Relaxed structures from a DFT study of interstitial H near the interface of pseudomorphic Al0.5Ga0.5N on GaN(0001)

They can include metastable forms and reference structures, such as a clean host or a free molecule. Learned potentials proposed many of the starting structures, and made any amorphous part.

A periodic cell (Al40Ga120HN160, charge +1), relaxed in HSE06:
321
Lattice="12.7344 0 0 0 11.0283 0 0 0 25.6158" pbc="T T T"
N 0 1.839 0.737
N 3.18 1.836 0.692
N 6.368 1.839 0.737
N 9.547 1.837 0.686
N 1.588 4.594 0.692
N 4.777 4.596 0.737
N 7.956 4.594 0.689
N 11.142 4.596 0.734
N 3.184 7.354 0.738
N 6.365 7.351 0.689
N 9.551 7.353 0.729
N 12.73 7.351 0.689
N 1.592 10.109 0.735
N 4.772 10.107 0.69
N 7.96 10.111 0.73
N 11.139 10.108 0.685
Ga 4.769 0.915 1.343
Ga 11.135 0.915 1.341
Ga 3.177 3.673 1.344
Ga 9.544 3.673 1.341
Ga 1.584 6.431 1.343
Ga 7.954 6.431 1.341
Ga 6.362 9.187 1.341
Ga 12.727 9.187 1.342
Ga 1.595 0.921 1.357
Ga 7.963 0.921 1.355
Ga 0.003 3.679 1.356
Ga 6.372 3.679 1.357
Ga 4.78 6.437 1.357
Ga 11.145 6.436 1.354
Ga 3.187 9.193 1.358
Ga 9.554 9.193 1.351
N 1.592 0.92 3.311
N 4.772 0.918 3.303
N 7.959 0.92 3.308
N 11.139 0.918 3.3
N 0.001 3.677 3.311
N 3.18 3.675 3.303
N 6.367 3.677 3.311
N 9.547 3.675 3.3
N 1.588 6.432 3.303
N 4.776 6.434 3.311
N 7.956 6.432 3.3
N 11.143 6.434 3.308
N 3.184 9.191 3.312
N 6.364 9.189 3.301
N 9.551 9.191 3.305
N 12.731 9.189 3.301
Ga 3.183 1.839 3.939
Ga 6.365 1.837 3.934
Ga 9.55 1.838 3.935
Ga 12.732 1.837 3.934
Ga 1.591 4.595 3.938
Ga 4.773 4.594 3.935
Ga 7.959 4.596 3.936
Ga 11.14 4.595 3.933
Ga -0.001 7.353 3.936
Ga 3.181 7.351 3.935
Ga 6.367 7.353 3.936
Ga 9.548 7.352 3.931
Ga 1.589 10.109 3.934
Ga 4.776 10.11 3.937
Ga 7.957 10.108 3.931
Ga 11.141 10.109 3.935
N 3.182 1.839 5.899
N 6.365 1.838 5.896
N 9.55 1.838 5.893
N 12.733 1.838 5.896
N 1.591 4.594 5.899
N 4.773 4.594 5.897
N 7.957 4.595 5.895
N 11.141 4.595 5.893
N -0.001 7.352 5.895
N 3.182 7.35 5.896
N 6.365 7.352 5.895
N 9.549 7.353 5.89
N 1.589 10.11 5.894
N 4.775 10.11 5.896
N 7.958 10.108 5.891
N 11.141 10.109 5.893
Ga 1.59 0.919 6.523
Ga 4.774 0.919 6.524
Ga 7.958 0.918 6.519
Ga 11.14 0.918 6.52
Ga 3.182 3.676 6.526
Ga 6.365 3.676 6.523
Ga 9.55 3.675 6.519
Ga 12.732 3.676 6.523
Ga 1.59 6.432 6.524
Ga 4.774 6.432 6.523
Ga 7.959 6.434 6.519
Ga 11.139 6.433 6.519
Ga 3.182 9.19 6.518
Ga 6.367 9.191 6.519
Ga 9.549 9.19 6.521
Ga 12.732 9.191 6.52
N 1.592 0.919 8.489
N 4.772 0.919 8.487
N 7.959 0.917 8.481
N 11.139 0.918 8.479
N -0.001 3.677 8.489
N 3.182 3.676 8.493
N 6.364 3.677 8.489
N 9.549 3.674 8.478
N 1.589 6.431 8.487
N 4.775 6.431 8.489
N 7.96 6.434 8.478
N 11.138 6.434 8.48
N 3.181 9.19 8.479
N 6.367 9.191 8.479
N 9.549 9.19 8.483
N 12.731 9.191 8.479
Ga 3.183 1.838 9.113
Ga 6.369 1.835 9.104
Ga 9.55 1.838 9.107
Ga 12.727 1.835 9.104
Ga 1.591 4.595 9.113
Ga 4.773 4.594 9.115
Ga 7.963 4.598 9.102
Ga 11.136 4.597 9.106
Ga 3.18 7.354 9.103
Ga 6.372 7.354 9.103
Ga 9.548 7.353 9.111
Ga 12.729 7.354 9.103
Ga 1.588 10.104 9.105
Ga 4.776 10.105 9.103
Ga 7.958 10.108 9.11
Ga 11.14 10.11 9.107
N 3.184 1.841 11.093
N 6.369 1.832 11.066
N 9.551 1.84 11.068
N 12.724 1.833 11.066
N 1.594 4.595 11.092
N 4.77 4.593 11.097
N 7.965 4.599 11.062
N 11.134 4.597 11.068
N 3.179 7.356 11.066
N 6.374 7.356 11.062
N 9.546 7.351 11.075
N 12.728 7.356 11.063
N 1.586 10.101 11.068
N 4.777 10.104 11.063
N 7.957 10.108 11.074
N 11.141 10.11 11.068
Ga 1.575 0.909 11.677
Ga 4.787 0.906 11.687
Ga 7.965 0.917 11.695
Ga 11.133 0.915 11.707
Ga 3.18 3.675 11.705
Ga 6.385 3.669 11.674
Ga 9.547 3.674 11.704
Ga 12.717 3.669 11.677
Ga 1.584 6.45 11.687
Ga 7.958 6.432 11.706
Ga 11.139 6.435 11.696
Ga 4.779 6.453 11.674
Ga 3.183 9.195 11.693
Ga 6.369 9.189 11.705
Ga 9.551 9.19 11.698
Ga 12.725 9.189 11.705
N 1.599 0.917 13.631
N 0.002 3.685 13.631
N 6.425 3.683 13.632
N 4.811 6.482 13.632
N 4.764 0.882 13.656
N 7.991 0.936 13.654
N 11.108 0.901 13.678
N 9.52 3.656 13.677
N 1.552 6.443 13.656
N 7.928 6.414 13.679
N 11.17 6.449 13.655
N 3.212 9.21 13.654
N 6.343 9.174 13.677
N 9.579 9.207 13.656
N 12.695 9.174 13.677
N 3.152 3.659 13.776
Al 3.181 1.742 14.18
Al 1.507 4.641 14.18
Ga 4.871 4.651 14.183
Ga 6.376 1.832 14.267
Al 9.549 1.836 14.26
Ga 12.727 1.835 14.267
Al 7.973 4.595 14.258
Ga 11.13 4.598 14.273
Ga 3.182 7.361 14.267
Al 6.378 7.364 14.258
Ga 9.552 7.356 14.274
Al 12.719 7.363 14.258
Ga 1.583 10.097 14.271
Al 4.781 10.095 14.257
Ga 7.965 10.112 14.274
Al 11.135 10.11 14.26
N 3.151 1.778 16.097
Ga 3.178 3.673 16.054
N 1.524 4.597 16.098
N 9.517 1.82 16.157
N 0.032 1.857 16.228
N 6.39 1.856 16.228
N 4.822 4.623 16.177
N 7.922 4.575 16.156
N 11.171 4.61 16.232
N 6.331 7.331 16.156
N 12.702 7.332 16.157
N 3.21 7.364 16.227
N 9.578 7.368 16.233
N 1.619 10.126 16.232
N 4.741 10.091 16.156
N 7.986 10.127 16.233
N 11.109 10.092 16.158
Al 1.589 0.919 16.799
Ga 4.774 0.909 16.805
Al 7.965 0.921 16.799
Ga 11.13 0.913 16.804
Al 6.375 3.674 16.798
Ga 9.54 3.669 16.805
Al 12.733 3.674 16.799
Ga 1.581 6.437 16.806
Al 4.777 6.442 16.798
Ga 7.95 6.428 16.804
Al 11.145 6.437 16.8
Al 3.187 9.194 16.799
Ga 6.359 9.185 16.804
Al 9.554 9.194 16.8
Ga 12.72 9.186 16.805
H 3.188 3.685 17.984
N 1.633 0.942 18.693
N 7.989 0.942 18.693
N 0.041 3.7 18.693
N 6.394 3.699 18.692
N 4.808 6.447 18.692
N 11.176 6.453 18.694
N 3.216 9.206 18.693
N 9.584 9.212 18.693
N 4.737 0.902 18.762
N 11.114 0.904 18.762
N 9.518 3.657 18.761
N 1.558 6.41 18.763
N 7.925 6.414 18.762
N 6.334 9.172 18.761
N 12.702 9.173 18.762
N 3.156 3.661 18.989
Ga 0.008 1.843 19.343
Ga 6.375 1.843 19.344
Al 9.544 1.834 19.336
Al 7.958 4.593 19.337
Ga 11.144 4.601 19.339
Ga 3.191 7.356 19.345
Al 6.364 7.353 19.337
Ga 9.558 7.359 19.338
Al 12.722 7.354 19.338
Ga 1.597 10.108 19.339
Al 4.77 10.099 19.338
Ga 7.967 10.115 19.338
Al 11.135 10.108 19.336
Al 3.177 1.779 19.397
Al 1.536 4.62 19.398
Ga 4.837 4.631 19.401
N 9.514 1.818 21.226
N 7.921 4.573 21.227
N 6.329 7.332 21.227
N 12.699 7.332 21.227
N 4.739 10.089 21.227
N 11.106 10.09 21.226
N 3.147 1.807 21.266
N 0.031 1.857 21.3
N 6.395 1.857 21.3
N 1.546 4.581 21.266
N 4.813 4.618 21.335
N 11.172 4.611 21.297
N 3.213 7.369 21.301
N 9.58 7.369 21.296
N 1.62 10.127 21.297
N 7.988 10.127 21.295
Al 1.589 0.916 21.89
Ga 4.772 0.906 21.89
Al 7.965 0.921 21.872
Ga 11.129 0.912 21.872
Ga 3.171 3.67 21.895
Al 6.38 3.677 21.891
Ga 9.539 3.669 21.872
Al 12.73 3.676 21.89
Ga 1.578 6.438 21.89
Al 4.782 6.445 21.891
Ga 7.948 6.427 21.871
Al 11.146 6.436 21.872
Al 3.188 9.195 21.875
Ga 6.358 9.184 21.872
Al 9.555 9.193 21.87
Ga 12.72 9.185 21.872
N 1.622 0.937 23.777
N 4.743 0.898 23.838
N 7.993 0.939 23.764
N 11.107 0.899 23.826
N 0.031 3.694 23.776
N 3.149 3.657 23.841
N 6.404 3.694 23.777
N 9.515 3.657 23.826
N 1.557 6.417 23.838
N 7.923 6.413 23.826
N 4.809 6.457 23.777
N 11.177 6.453 23.764
N 3.217 9.211 23.767
N 6.332 9.171 23.827
N 9.585 9.21 23.762
N 12.699 9.17 23.827
Ga 0.001 1.839 24.406
Al 3.178 1.833 24.413
Ga 6.375 1.839 24.406
Al 9.546 1.836 24.405
Al 1.584 4.594 24.413
Ga 4.782 4.6 24.406
Al 7.956 4.594 24.41
Ga 11.144 4.599 24.402
Ga 3.188 7.359 24.407
Al 6.365 7.352 24.41
Ga 9.555 7.356 24.396
Al 12.727 7.351 24.41
Ga 1.595 10.11 24.403
Al 4.771 10.105 24.411
Ga 7.964 10.112 24.396
Al 11.137 10.107 24.405

A periodic cell (Al40Ga120HN160, charge +1), relaxed in HSE06:
321
Lattice="12.7344 0 0 0 11.0283 0 0 0 25.6158" pbc="T T T"
N 0.001 1.841 0.736
N 3.182 1.838 0.691
N 6.369 1.841 0.733
N 9.548 1.838 0.689
N 1.589 4.596 0.693
N 4.778 4.598 0.733
N 7.957 4.595 0.684
N 11.143 4.598 0.733
N 3.185 7.353 0.735
N 6.364 7.352 0.685
N 9.552 7.355 0.729
N 12.732 7.351 0.69
N 1.593 10.111 0.736
N 4.774 10.109 0.692
N 7.96 10.112 0.73
N 11.139 10.109 0.692
Ga 4.77 0.917 1.342
Ga 11.136 0.917 1.342
Ga 3.179 3.675 1.342
Ga 9.544 3.675 1.34
Ga 1.586 6.431 1.345
Ga 7.953 6.431 1.336
Ga 6.362 9.188 1.34
Ga 12.728 9.188 1.343
Ga 1.596 0.923 1.356
Ga 7.963 0.923 1.354
Ga 0.004 3.681 1.356
Ga 6.372 3.681 1.353
Ga 4.781 6.437 1.354
Ga 11.146 6.437 1.354
Ga 3.188 9.194 1.356
Ga 9.554 9.194 1.353
N 1.593 0.921 3.311
N 4.772 0.919 3.302
N 7.96 0.921 3.308
N 11.14 0.919 3.303
N 0.001 3.678 3.311
N 3.181 3.675 3.303
N 6.368 3.678 3.308
N 9.548 3.676 3.3
N 1.589 6.433 3.304
N 4.776 6.435 3.309
N 7.956 6.433 3.296
N 11.144 6.435 3.309
N 3.184 9.193 3.311
N 6.364 9.19 3.3
N 9.552 9.192 3.308
N 12.732 9.191 3.303
Ga 3.183 1.839 3.938
Ga 6.365 1.838 3.932
Ga 9.551 1.84 3.936
Ga 12.733 1.838 3.935
Ga 1.592 4.596 3.938
Ga 4.773 4.595 3.933
Ga 7.959 4.597 3.933
Ga 11.141 4.595 3.933
Ga 0 7.354 3.937
Ga 3.183 7.353 3.933
Ga 6.368 7.353 3.933
Ga 9.548 7.352 3.93
Ga 1.59 10.11 3.935
Ga 4.775 10.111 3.938
Ga 7.957 10.11 3.931
Ga 11.143 10.111 3.938
N 0 1.838 5.898
N 3.181 1.838 5.9
N 6.364 1.838 5.894
N 9.551 1.838 5.895
N 1.591 4.594 5.899
N 4.773 4.595 5.894
N 7.958 4.597 5.891
N 11.142 4.595 5.894
N -0.001 7.355 5.896
N 3.183 7.355 5.894
N 6.367 7.353 5.892
N 9.549 7.352 5.89
N 1.59 10.112 5.898
N 4.774 10.111 5.899
N 7.957 10.11 5.89
N 11.143 10.111 5.899
Ga 1.59 0.92 6.528
Ga 4.774 0.921 6.525
Ga 7.957 0.918 6.518
Ga 11.142 0.921 6.525
Ga 3.184 3.675 6.525
Ga 6.367 3.677 6.518
Ga 9.549 3.678 6.518
Ga 12.732 3.675 6.525
Ga 1.591 6.434 6.518
Ga 4.775 6.434 6.518
Ga 7.958 6.434 6.519
Ga 11.14 6.434 6.518
Ga 0 9.192 6.525
Ga 3.181 9.192 6.525
Ga 6.367 9.19 6.518
Ga 9.548 9.19 6.518
N 1.59 0.919 8.499
N 4.771 0.923 8.49
N 7.957 0.918 8.479
N 11.144 0.922 8.49
N 3.184 3.672 8.491
N 6.368 3.678 8.479
N 9.547 3.678 8.477
N 12.731 3.672 8.492
N 1.59 6.434 8.476
N 4.775 6.434 8.48
N 7.957 6.434 8.479
N 11.139 6.434 8.48
N 0.002 9.193 8.49
N 3.178 9.192 8.492
N 6.367 9.19 8.478
N 9.547 9.19 8.48
Ga -0.001 1.836 9.122
Ga 3.181 1.837 9.121
Ga 6.368 1.841 9.104
Ga 9.546 1.842 9.101
Ga 1.592 4.599 9.101
Ga 4.778 4.597 9.105
Ga 7.958 4.598 9.107
Ga 11.134 4.597 9.104
Ga 3.182 7.348 9.104
Ga 12.733 7.349 9.101
Ga 6.368 7.353 9.106
Ga 9.546 7.352 9.108
Ga 1.589 10.112 9.122
Ga 4.78 10.108 9.101
Ga 7.956 10.109 9.108
Ga 11.137 10.108 9.101
N 0.002 1.833 11.111
N 3.177 1.835 11.108
N 6.368 1.841 11.066
N 9.546 1.844 11.061
N 1.593 4.603 11.06
N 4.779 4.596 11.067
N 7.96 4.598 11.068
N 11.131 4.596 11.066
N 3.182 7.344 11.067
N 12.733 7.347 11.061
N 6.37 7.354 11.067
N 9.544 7.351 11.072
N 1.587 10.115 11.111
N 4.784 10.107 11.06
N 7.955 10.11 11.072
N 11.135 10.107 11.06
Ga 1.591 0.92 11.725
Ga 4.792 0.91 11.688
Ga 7.958 0.92 11.693
Ga 11.117 0.91 11.684
Ga 3.184 3.697 11.688
Ga 6.371 3.679 11.695
Ga 9.543 3.676 11.706
Ga 12.731 3.7 11.674
Ga 1.588 6.437 11.704
Ga 4.782 6.435 11.692
Ga 7.955 6.431 11.708
Ga 11.136 6.435 11.692
Ga 3.203 9.179 11.674
Ga 6.37 9.186 11.706
Ga 9.543 9.188 11.695
Ga 12.711 9.176 11.684
N 0.021 3.73 13.629
N 3.24 9.186 13.629
N 4.774 0.894 13.653
N 7.987 0.934 13.65
N 11.078 0.892 13.653
N 3.162 3.692 13.653
N 6.399 3.693 13.654
N 9.518 3.657 13.678
N 1.56 6.421 13.676
N 7.928 6.416 13.678
N 4.814 6.453 13.65
N 11.162 6.453 13.65
N 12.677 9.15 13.653
N 6.34 9.172 13.677
N 9.575 9.207 13.652
N 1.62 0.937 13.829
Al 3.285 1.899 14.183
Ga 12.616 1.909 14.188
Ga 1.592 9.973 14.187
Ga 6.386 1.843 14.275
Al 9.528 1.839 14.259
Al 1.593 4.604 14.254
Ga 4.794 4.611 14.274
Al 7.957 4.598 14.261
Ga 11.126 4.614 14.274
Ga 3.198 7.335 14.273
Al 12.72 7.333 14.258
Al 6.371 7.354 14.261
Ga 9.545 7.356 14.274
Al 4.785 10.106 14.254
Ga 7.959 10.11 14.274
Al 11.127 10.102 14.255
Al 1.593 0.921 15.932
N 3.192 1.845 16.088
N 9.521 1.818 16.156
N 0.008 1.867 16.167
N 6.395 1.855 16.232
N 1.56 4.573 16.15
N 4.803 4.614 16.232
N 7.927 4.577 16.157
N 11.174 4.611 16.231
N 6.334 7.336 16.157
N 12.702 7.336 16.155
N 3.212 7.372 16.23
N 9.58 7.371 16.232
N 1.619 10.103 16.167
N 4.738 10.096 16.151
N 7.987 10.127 16.232
N 11.114 10.094 16.151
Ga 4.767 0.913 16.803
Al 7.964 0.922 16.8
Ga 11.134 0.911 16.801
Al 0.009 3.679 16.795
Ga 3.174 3.674 16.802
Al 6.373 3.681 16.8
Ga 9.54 3.672 16.805
Ga 1.582 6.429 16.803
Al 4.782 6.44 16.8
Ga 7.949 6.43 16.805
Al 11.146 6.438 16.8
Al 3.189 9.199 16.795
Ga 6.358 9.186 16.804
Al 9.554 9.194 16.799
Ga 12.722 9.188 16.801
H 1.576 0.911 17.935
N 7.992 0.939 18.692
N 0.033 3.688 18.689
N 6.401 3.697 18.693
N 4.809 6.456 18.692
N 11.176 6.454 18.692
N 3.208 9.214 18.689
N 9.588 9.214 18.692
N 4.738 0.907 18.76
N 11.115 0.905 18.758
N 3.153 3.652 18.759
N 9.519 3.659 18.762
N 1.56 6.411 18.76
N 7.927 6.418 18.762
N 6.33 9.177 18.761
N 12.707 9.173 18.758
N 1.62 0.936 18.939
Ga 6.381 1.846 19.338
Al 9.539 1.837 19.336
Al 1.585 4.589 19.339
Ga 4.788 4.606 19.338
Al 7.953 4.595 19.336
Ga 11.147 4.605 19.337
Al 12.726 7.343 19.336
Ga 3.193 7.353 19.338
Al 6.362 7.352 19.336
Ga 9.558 7.36 19.337
Al 4.766 10.108 19.339
Ga 7.966 10.115 19.337
Al 11.137 10.107 19.34
Al 3.225 1.864 19.394
Ga 12.689 1.873 19.399
Ga 1.598 10.054 19.399
N 9.516 1.818 21.226
N 1.556 4.574 21.229
N 7.924 4.576 21.226
N 6.332 7.334 21.226
N 12.699 7.333 21.226
N 4.737 10.091 21.229
N 11.11 10.091 21.229
N 3.158 1.825 21.264
N 0.02 1.863 21.334
N 6.397 1.856 21.296
N 4.805 4.615 21.296
N 11.174 4.614 21.295
N 3.214 7.371 21.296
N 9.581 7.372 21.295
N 1.621 10.116 21.334
N 7.989 10.128 21.295
Al 1.597 0.923 21.893
Ga 4.774 0.911 21.888
Al 7.964 0.923 21.871
Ga 11.123 0.911 21.889
Al 0.003 3.689 21.89
Ga 3.175 3.682 21.888
Al 6.373 3.681 21.871
Ga 9.54 3.671 21.87
Ga 1.581 6.429 21.872
Al 4.782 6.438 21.871
Ga 7.949 6.429 21.869
Al 11.146 6.438 21.871
Al 3.195 9.189 21.889
Ga 6.357 9.185 21.87
Al 9.555 9.194 21.871
Ga 12.716 9.178 21.889
N 1.626 0.94 23.778
N 4.744 0.899 23.837
N 7.994 0.941 23.764
N 11.106 0.899 23.838
N 0.035 3.702 23.776
N 3.15 3.661 23.837
N 6.402 3.697 23.764
N 9.517 3.657 23.826
N 1.558 6.416 23.828
N 7.925 6.415 23.824
N 4.81 6.455 23.764
N 11.177 6.455 23.764
N 3.222 9.21 23.776
N 6.333 9.172 23.826
N 9.586 9.212 23.764
N 12.697 9.17 23.838
Ga 0.003 1.844 24.404
Al 3.181 1.838 24.412
Ga 6.375 1.843 24.4
Al 9.545 1.838 24.409
Al 1.588 4.597 24.414
Ga 4.783 4.601 24.4
Al 7.955 4.594 24.403
Ga 11.145 4.601 24.401
Al 12.729 7.349 24.41
Ga 3.19 7.354 24.402
Al 6.364 7.352 24.403
Ga 9.555 7.357 24.395
Ga 1.597 10.111 24.404
Al 4.774 10.107 24.413
Ga 7.964 10.114 24.396
Al 11.136 10.107 24.413

A periodic cell (Al40Ga120HN160, net moment 1 μB), relaxed in HSE06:
321
Lattice="12.7344 0 0 0 11.0283 0 0 0 25.6158" pbc="T T T"
N 0.003 1.839 0.724
N 3.183 1.837 0.679
N 6.37 1.839 0.724
N 9.55 1.837 0.68
N 1.591 4.594 0.679
N 4.779 4.596 0.724
N 7.958 4.594 0.68
N 11.146 4.596 0.724
N -0.001 7.351 0.68
N 3.187 7.353 0.725
N 6.367 7.351 0.679
N 9.554 7.354 0.724
N 1.595 10.11 0.724
N 4.775 10.108 0.68
N 7.962 10.111 0.724
N 11.142 10.108 0.68
Ga 1.598 0.922 1.345
Ga 4.771 0.916 1.332
Ga 7.965 0.922 1.346
Ga 11.139 0.916 1.332
Ga 0.006 3.679 1.345
Ga 3.18 3.673 1.332
Ga 6.373 3.679 1.346
Ga 9.547 3.673 1.332
Ga 1.588 6.43 1.332
Ga 4.782 6.436 1.346
Ga 7.955 6.431 1.332
Ga 11.148 6.436 1.346
Ga 3.19 9.193 1.346
Ga 6.363 9.188 1.332
Ga 9.557 9.193 1.346
Ga 12.73 9.188 1.332
N 1.595 0.92 3.301
N 4.774 0.918 3.293
N 7.962 0.92 3.301
N 11.142 0.918 3.293
N 0.003 3.677 3.301
N 3.183 3.675 3.293
N 6.37 3.677 3.301
N 9.55 3.675 3.293
N 1.591 6.432 3.293
N 4.778 6.434 3.301
N 7.958 6.432 3.293
N 11.145 6.434 3.301
N -0.001 9.189 3.293
N 3.187 9.191 3.301
N 6.366 9.189 3.293
N 9.553 9.191 3.301
Ga 0 1.838 3.928
Ga 3.186 1.839 3.931
Ga 6.367 1.838 3.928
Ga 9.553 1.839 3.931
Ga 1.594 4.596 3.931
Ga 4.776 4.595 3.928
Ga 7.961 4.596 3.931
Ga 11.143 4.595 3.928
Ga 0.002 7.353 3.931
Ga 3.184 7.352 3.928
Ga 6.369 7.353 3.932
Ga 9.551 7.352 3.928
Ga 1.592 10.109 3.928
Ga 4.777 10.11 3.931
Ga 7.959 10.109 3.928
Ga 11.145 10.11 3.931
N 0.001 1.838 5.887
N 3.185 1.838 5.889
N 6.368 1.838 5.887
N 9.552 1.838 5.889
N 1.593 4.595 5.889
N 4.776 4.595 5.887
N 7.96 4.596 5.889
N 11.143 4.595 5.887
N 0.001 7.352 5.889
N 3.184 7.352 5.887
N 6.369 7.352 5.889
N 9.551 7.352 5.888
N 1.593 10.109 5.887
N 4.777 10.109 5.889
N 7.96 10.109 5.887
N 11.144 10.109 5.889
Ga 1.592 0.919 6.521
Ga 4.777 0.919 6.521
Ga 7.96 0.919 6.521
Ga 11.144 0.919 6.521
Ga 0.001 3.676 6.521
Ga 3.185 3.676 6.521
Ga 6.368 3.676 6.521
Ga 9.552 3.676 6.521
Ga 1.593 6.434 6.521
Ga 4.776 6.433 6.521
Ga 7.96 6.433 6.522
Ga 11.143 6.433 6.521
Ga 0.001 9.191 6.521
Ga 3.184 9.19 6.521
Ga 6.369 9.19 6.522
Ga 9.551 9.19 6.521
N 1.592 0.919 8.48
N 4.777 0.919 8.479
N 7.96 0.918 8.48
N 11.143 0.919 8.479
N 0 3.676 8.481
N 3.185 3.676 8.478
N 6.368 3.676 8.481
N 9.552 3.676 8.479
N 1.593 6.434 8.479
N 4.776 6.433 8.481
N 7.96 6.433 8.479
N 11.143 6.433 8.481
N 0.001 9.19 8.478
N 3.184 9.19 8.48
N 6.368 9.19 8.479
N 9.551 9.19 8.481
Ga -0.001 1.837 9.113
Ga 3.186 1.839 9.111
Ga 6.367 1.838 9.114
Ga 9.552 1.839 9.111
Ga 1.594 4.596 9.111
Ga 4.776 4.595 9.114
Ga 7.961 4.596 9.113
Ga 11.142 4.595 9.114
Ga 0.001 7.353 9.111
Ga 3.184 7.352 9.114
Ga 6.369 7.353 9.112
Ga 9.55 7.351 9.115
Ga 1.592 10.108 9.114
Ga 4.777 10.109 9.111
Ga 7.959 10.108 9.115
Ga 11.144 10.109 9.111
N 3.187 1.839 11.067
N 6.367 1.837 11.073
N 9.553 1.84 11.068
N 12.732 1.836 11.073
N 1.595 4.597 11.067
N 4.775 4.594 11.074
N 7.962 4.596 11.07
N 11.14 4.594 11.074
N 0.002 7.354 11.068
N 3.183 7.352 11.073
N 6.371 7.353 11.07
N 9.549 7.35 11.075
N 1.59 10.107 11.073
N 4.779 10.109 11.068
N 7.957 10.107 11.075
N 11.145 10.109 11.068
Ga 1.595 0.919 11.697
Ga 4.776 0.917 11.708
Ga 7.962 0.92 11.701
Ga 11.139 0.916 11.708
Ga 0.002 3.678 11.698
Ga 3.183 3.675 11.709
Ga 6.37 3.677 11.701
Ga 9.55 3.675 11.713
Ga 1.59 6.434 11.709
Ga 4.778 6.435 11.701
Ga 7.958 6.431 11.713
Ga 11.146 6.434 11.702
Ga 3.186 9.192 11.702
Ga 6.366 9.188 11.712
Ga 9.553 9.19 11.701
Ga 12.733 9.189 11.712
N 1.624 0.938 13.651
N 4.75 0.899 13.673
N 7.99 0.936 13.655
N 11.108 0.898 13.673
N 0.032 3.694 13.651
N 3.156 3.66 13.675
N 6.399 3.694 13.656
N 9.523 3.659 13.681
N 1.563 6.421 13.674
N 7.93 6.415 13.68
N 4.807 6.452 13.657
N 11.175 6.45 13.657
N 3.215 9.21 13.657
N 6.338 9.172 13.68
N 9.582 9.206 13.656
N 12.705 9.175 13.68
Al 3.188 1.836 14.25
Al 1.593 4.6 14.25
Ga 6.371 1.839 14.274
Al 9.549 1.837 14.26
Ga 12.733 1.837 14.26
Ga 4.779 4.597 14.274
Al 7.96 4.594 14.262
Ga 11.149 4.595 14.277
Al 0 7.354 14.261
Ga 3.187 7.356 14.274
Al 6.368 7.351 14.261
Ga 9.555 7.352 14.275
Ga 1.595 10.114 14.277
Al 4.776 10.108 14.26
Ga 7.963 10.11 14.274
Al 11.141 10.108 14.26
N 3.173 1.81 16.139
N 1.563 4.6 16.139
N 0.004 1.84 16.21
N 9.515 1.819 16.157
N 6.4 1.855 16.233
N 4.807 4.613 16.233
N 7.93 4.576 16.159
N 11.18 4.608 16.236
N 6.337 7.332 16.158
N 12.703 7.339 16.158
N 3.216 7.374 16.233
N 9.581 7.366 16.234
N 1.622 10.134 16.236
N 4.747 10.089 16.158
N 7.989 10.125 16.233
N 11.108 10.086 16.157
Al 1.597 0.941 16.797
Ga 4.774 0.911 16.799
Al 7.965 0.922 16.797
Ga 11.124 0.908 16.798
Al 0.022 3.67 16.796
Ga 3.172 3.67 16.794
Al 6.375 3.679 16.797
Ga 9.547 3.67 16.801
Ga 1.585 6.437 16.799
Al 4.782 6.438 16.797
Ga 7.952 6.426 16.802
Al 11.151 6.434 16.797
Al 3.19 9.198 16.797
Ga 6.36 9.183 16.801
Al 9.556 9.19 16.797
Ga 12.727 9.19 16.801
H 1.566 2.742 17.673
N 1.625 0.922 18.711
N 7.993 0.939 18.693
N 0.02 3.703 18.711
N 6.405 3.696 18.692
N 4.814 6.456 18.693
N 11.175 6.455 18.693
N 3.22 9.207 18.694
N 9.584 9.21 18.693
N 4.745 0.9 18.761
N 11.109 0.899 18.761
N 3.169 3.667 18.778
N 9.517 3.657 18.762
N 1.561 6.416 18.762
N 7.928 6.415 18.762
N 6.337 9.173 18.762
N 12.701 9.169 18.762
Al 3.185 1.833 19.339
Ga 6.377 1.843 19.332
Al 9.544 1.835 19.331
Ga 12.733 1.837 19.345
Al 1.588 4.598 19.339
Ga 4.798 4.608 19.338
Al 7.954 4.592 19.331
Ga 11.136 4.608 19.339
Al 12.728 7.347 19.331
Ga 3.195 7.355 19.332
Al 6.364 7.351 19.331
Ga 9.558 7.359 19.332
Ga 1.601 10.096 19.339
Al 4.771 10.105 19.331
Ga 7.968 10.115 19.331
Al 11.136 10.104 19.331
N 3.151 1.817 21.229
N 9.517 1.818 21.224
N 1.558 4.576 21.229
N 7.925 4.575 21.224
N 6.334 7.333 21.224
N 12.7 7.331 21.225
N 4.742 10.089 21.224
N 11.108 10.089 21.224
N 0.029 1.854 21.3
N 6.399 1.856 21.294
N 4.811 4.615 21.299
N 11.171 4.614 21.299
N 3.216 7.369 21.294
N 9.582 7.371 21.294
N 1.623 10.123 21.299
N 7.99 10.127 21.293
Al 1.598 0.92 21.865
Ga 4.768 0.913 21.864
Al 7.965 0.922 21.863
Ga 11.131 0.912 21.866
Al 0.005 3.68 21.865
Ga 3.177 3.672 21.863
Al 6.375 3.679 21.866
Ga 9.54 3.67 21.865
Ga 1.583 6.429 21.864
Al 4.783 6.438 21.866
Ga 7.95 6.428 21.862
Al 11.148 6.438 21.866
Al 3.191 9.192 21.866
Ga 6.359 9.185 21.862
Al 9.556 9.194 21.863
Ga 12.723 9.183 21.864
N 1.628 0.939 23.76
N 4.743 0.899 23.822
N 7.995 0.94 23.759
N 11.109 0.899 23.823
N 0.036 3.697 23.76
N 3.151 3.657 23.821
N 6.404 3.696 23.76
N 9.518 3.656 23.822
N 1.559 6.414 23.822
N 7.926 6.414 23.821
N 4.812 6.454 23.76
N 11.179 6.454 23.76
N 3.221 9.21 23.76
N 6.335 9.171 23.821
N 9.587 9.211 23.759
N 12.701 9.171 23.822
Ga 0.006 1.841 24.388
Al 3.181 1.836 24.396
Ga 6.374 1.841 24.388
Al 9.548 1.836 24.397
Al 1.59 4.593 24.396
Ga 4.782 4.599 24.388
Al 7.957 4.593 24.397
Ga 11.149 4.599 24.388
Ga 3.191 7.355 24.389
Al 6.365 7.351 24.396
Ga 9.557 7.356 24.388
Al 12.732 7.35 24.398
Ga 1.599 10.112 24.388
Al 4.774 10.107 24.397
Ga 7.966 10.113 24.387
Al 11.14 10.107 24.397
